{"formula": "ScZrCo2Al", "sg": "No. 44", "case": "(101) surface plane, top layer Al, then Zr and, on the other side, top layer Sc, then 2 Co", "xc": "r²SCAN", "mean surface energy [J/m²]": 2.06, "mean tensile surface stress averaged over directions [N/m]": 2.0}
{"formula": "Zn2TeSe", "sg": "No. 115", "case": "Te(Zn)", "xc": "HSE", "remark": "further charges may be stable", "transition level above valence band (+2/+1) [eV]": 0.21, "transition level below conduction band (+2/+1) [eV]": 1.78, "transition level above valence band (+1/0) [eV]": 0.54, "transition level below conduction band (+1/0) [eV]": 1.45, "transition level above valence band (0/-2) [eV]": 1.61, "transition level below conduction band (0/-2) [eV]": 0.38}
{"formula": "RhPSe", "sg": "P213", "case": "neutral Se vacancy, Se-rich", "xc": "r²SCAN", "formation energy [eV]": 3.72}
{"formula": "LaPdSbO6", "sg": "No. 149", "case": "V(Sb)", "xc": "r²SCAN with HSE06 band edges", "remark": "further charges may be stable", "unpaired electrons (charge -4)": 1, "unpaired electrons (charge -5)": 0.00}
{"formula": "Sr6AgN", "sg": "No. 12", "xc": "r²SCAN+rVV10", "volume [Å³ per atom]": 39.3}
{"formula": "ZnAlGaO4", "sg": "No. 227", "case": "configurationally random alloy", "xc": "r²SCAN", "mean nearest neighbour distances (Al–O) [Å]": 1.92, "mean nearest neighbour distances (Ga–O) [Å]": 1.98}
{"formula": "orthorhombic perovskite YScO3", "case": "Zr(Sc)", "xc": "DD-RSH-CAM", "transition level above valence band (+1/0) [eV]": 6.33, "transition level below conduction band (+1/0) [eV]": 1.40, "transition level above valence band (0/-2) [eV]": 6.38, "transition level below conduction band (0/-2) [eV]": 1.35, "transition level above valence band (-2/-3) [eV]": 7.37, "transition level below conduction band (-2/-3) [eV]": 0.36}
{"formula": "WCo3", "sg": "No. 59", "case": "(010) surface plane, top layer half a layer of Co, then WCo", "xc": "r²SCAN", "work function [eV]": 4.51}
{"formula": "ZrSi2O6", "sg": "No. 15", "case": "(11-1) surface plane, top layer O, then Si", "xc": "r²SCAN", "surface energy [J/m²]": 1.03}
{"formula": "SrHf(AsO4)2", "sg": "No. 12", "case": "(001) surface plane, top layer half a layer of Sr, then O", "xc": "r²SCAN", "theoretical gap at face [eV]": 4.34}
{"formula": "Be(H2PO2)2", "sg": "No. 92", "case": "H(i)", "xc": "HSE", "remark": "further charges may be stable", "transition level above valence band (+1/-1) [eV]": 4.32, "transition level below conduction band (+1/-1) [eV]": 3.20}
{"formula": "TlAl(SO4)2", "sg": "No. 164", "case": "(01-14) surface plane, top layer 2 O, then O", "xc": "r²SCAN", "outer atoms move out from slab middle (O) [Å]": 0.52}